DFT results

- carborundum (SiC) (P63mc), As_Si at a 90° Si-core Shockley partial on the (0001) basal plane, 4H polytype, Burgers vector 1/3⟨1-100⟩, line along ⟨11-20⟩, glide plane (0001), core structure: glide set, with the single-period reconstruction, one defect per 12.3 Å of line: r2SCAN meta-GGA (remark: this method missed its lab check in Si) binding energy to the dislocation (positive if they attract, charge +1) 0.89 eV
- indium monophosphide (InP) (F-43m), Li_i at the P core of the perfect 60° dislocation, Burgers vector 1/2⟨110⟩, line along ⟨110⟩, glide plane (111), core structure: glide set, with a 5/7 ring and a single period, one defect per 16.7 Å of line: dielectric-dependent r2SCAN hybrid on r2SCAN geometries (remark: the same calculation in r2SCAN missed its lab check in Si; includes the potential of a charged line, which depends on the cell) binding energy to the dislocation (positive if they attract, charge +1) 0.54 eV
- gallium monoarsenide (GaAs) (F-43m), substitutional Si on the Ga site at the Ga core of a Lomer dislocation, Burgers vector 1/2⟨110⟩, line along ⟨110⟩, glide plane (001), core structure: 5/7 ring, one defect per 16.0 Å of line: HSE06 on r2SCAN geometries (remark: the same calculation in r2SCAN missed its lab check in Si; includes the potential of a charged line, which depends on the cell; the crystal between the cell's cores is strongly sheared) binding energy to the dislocation (positive if they attract, charge +1) 1.07 eV
- elemental tantalum (Ta) (Im-3m), cobalt replacing tantalum at the 71-degree mixed (1/2)⟨111⟩ dislocation, 1/2⟨111⟩(110) slip system, dislocation line along ⟨111⟩, one defect every 8.5 Å along the dislocation: DFT (PBEsol) (remark: the same calculation in r2SCAN missed its lab check) binding energy to the dislocation (positive if they attract) 0.99 eV
- elemental silicon (Si) (Fd-3m), Ag interstitial at the perfect 60° dislocation, Burgers vector 1/2⟨110⟩, line along ⟨110⟩, glide plane (111), core structure: glide set, with a 5/7 ring and its core atoms paired along the line, one defect per 15.4 Å of line: r2SCAN meta-GGA (remark: this method missed its lab check; the clean dislocation would itself be charged) binding energy to the dislocation (positive if they attract, charge +1) 1.43 eV
- boron monoarsenide (BAs) (F-43m), C_As substitutional defect at a 30° Shockley partial with B core, Burgers vector 1/6⟨112⟩, line along ⟨110⟩, glide plane (111), core structure: glide set, with its core atoms paired along the line, one defect per 13.5 Å of line: r2SCAN meta-GGA (remark: this method missed its lab check in Si; the clean dislocation would itself be charged; includes the potential of a charged line, which depends on the cell) binding energy to the dislocation (positive if they attract, charge -1) 0.40 eV
- Ge (Fd-3m), Cr on Ge's site at the 30° Shockley partial, Burgers vector 1/6⟨112⟩, line along ⟨110⟩, glide plane (111), core structure: glide set, with its core atoms paired along the line, one defect per 16.1 Å of line: r2SCAN meta-GGA (remark: this method missed its lab check in Si) binding energy to the dislocation (positive if they attract, Fermi level 0.09 eV above the valence band) 0.56 eV, binding energy to the dislocation (positive if they attract, Fermi level 0.23 eV above the valence band) 0.70 eV